Calculated properties

r²SCAN run on C15 Co₂Hf in #227, (100)-oriented surface finished: surface energy = 2.59 J/m2
r2SCAN+rVV10 run on Ca₂Ba₂RbH₉ in #166 finished: density = 3.25 g/cm³, energy above competing phases = 67 meV/atom, cohesive energy = 2.75 eV/atom
r²SCAN run on TlNiY in #51, point defect Hᵢ (remark: in a cell of 36 atoms) finished: binding energy of one added H atom = 0.73 eV, volume that one added H atom takes up = -0.4 Å³
HSE run on nickel(II) stannate in #148 finished: theoretical least direct gap = 3.53 eV, density = 6.75 g/cm³, energy above competing phases = 48 meV/atom
r²SCAN run on Ta₄Ir₄Ba₇KO₂₄ in #215 finished: density = 9.03 g/cm³, cohesive energy = 6.19 eV/atom, states at Fermi level = 0.285 per eV per atom
r2SCAN+rVV10 run on Bi₁₄O₃₄S₅ in #5 finished: magnetic moment = 0.00 μB/atom
r2SCAN+rVV10 run on NaInTe2 in Ibam finished: formation energy = -0.73 eV/atom
HSE run on lithium cesium tungstate in #9 finished: theoretical band gap = 6.27 eV
HSE06+D3 run on GeAsS3F in C2/m finished: volume = 22.1 Å³/atom
r2SCAN+U run on gallium orthovanadate in #63, (110)-oriented surface, on: cation (remark: with the H2O and NH3 split) finished: adsorption energy of H2O on a metal or metalloid ion less that of NH3 = -0.22 eV
r²SCAN run on HgTa₂C in #164 finished: magnetic moment = 0.00 μB/atom
a learned potential (on structures that it relaxed and DFT didn't) run on mullite-type Al₄Bi₂O₉, ion: O, by: vacancy, directions: 1 finished: migration barrier for O by vacancies along the easiest path, by a learned potential = 1.55 eV
r²SCAN run on Sn₃GeO₆ in #146 finished: magnetic moment = 0.00 μB/atom
r²SCAN run on Al₂Sr₃P₄ in #15 finished: volume = 24.9 Å³/atom
HSE run on CaAgHgScO4 in P2/m finished: theoretical least direct gap = 3.16 eV, theoretical band gap with spin-orbit coupling = 3.03 eV
r²SCAN run on TaAg₃O₄ in #217 finished: magnetic moment = 0.00 μB/atom
r²SCAN run on BaAuGe in P63/mmc, (10-12) surface finished: work function = 3.24 eV
r²SCAN run on AgPt₅ in #59 finished: theoretical band gap = 0.00 eV
r2SCAN+rVV10 run on Ga2Al7As9 in P3m1 finished: density = 4.08 g/cm³, energy above competing phases = 0 meV/atom, cohesive energy = 3.89 eV/atom
r²SCAN run on Re₃VSc₂ in #166 (remark: the magnetic order is undecided) finished: magnetic moment = 0.03 μB/atom
the study of adsorption in HSE06+D4 (starting from r2SCAN+rVV10's structures) run on cobaltous thiocyanate in #12, (001)-oriented surface finished: adsorption energy of CO by HSE06+D4 = -0.13 eV
GGA-PBEsol run on TiGe₂O₆ in #15, (110)-oriented surface finished: ionization potential = 7.60 eV
r²SCAN run on Pd₇La₆Se₃ in #123, point defect Vac_Se⁰, Se-rich limit finished: formation energy = 4.80 eV
r²SCAN run on Al₁₀Mg₃Gd₁₂Si₆O₄₈ in #148 finished: volume = 11.3 Å³/atom
r2SCAN+rVV10 run on SbO₅As in #15 finished: formation energy = -1.43 eV/atom
HSE run on Bi₄Te₅S in #8 finished: theoretical least direct gap = 0.85 eV, theoretical band gap with spin-orbit coupling = 0.00 eV
r²SCAN run on ReSm₂BC in #62, (010)-oriented surface finished: work function = 3.45 eV
r2SCAN+rVV10 run on MgSe in P4/nmm finished: volume = 23.8 Å³/atom
r²SCAN run on potassium metatantalate in #221, point defect Vac_Ta⁰, Ta-rich limit finished: formation energy = 16.36 eV
GGA-PBEsol run on Mo₂WSc in #129 finished: magnetic moment = 0.00 μB/atom
r2SCAN+rVV10 run on TaKSeS in #186, (101̄1)-oriented surface (remark: may be polar) finished: surface energy = 0.97 J/m2
r2SCAN+U run on Mo₂K₃O₈ in #15, (101̄)-oriented surface, on: anion finished: adsorption energy of H on an anion = -0.91 eV